formula; system; theory; remark; E_vac − E_CBM [eV]
ordered W₀.₅Mo₀.₅S₂; two-dimensional structure, in-plane εxx = εyy = +2%; r2SCAN; -; 4.6
calcium hydride iodide; two-dimensional structure, lattice fixed to that of CaHBr; PBE0@PBE; -; 1.7
MnBiScTe₄; two-dimensional structure; RPBE; doubtful; 4.9
Sn2SSe; sheet, on the lattice of Ge2SSe; LAK; -; 3.0
BiSbTe₃; two-dimensional structure; PBE; -; 4.4
chromium germanium telluride; two-dimensional structure; LDA; -; 4.9
SnCdSe₂; two-dimensional structure, lattice fixed to that of SnGeSe₂; HSE06; doubtful: the step to a band edge, which was taken from another method's bands, may not hold here; 4.0
cadmium fluoride; two-dimensional structure, in-plane εxx = εyy = +2%; r2SCAN; -; 4.4
BiSbSe₃; two-dimensional structure; LDA; -; 5.2
cadmium chloride; two-dimensional structure; HSE06; -; 3.6
bismuth sulfide; two-dimensional structure, uniaxially strained by +3% along a shortest lattice vector; HSE06@PBE; -; 5.3
ordered InTe₀.₅Se₀.₅; two-dimensional structure, in-plane εxx = εyy = +1%; LDA; -; 4.2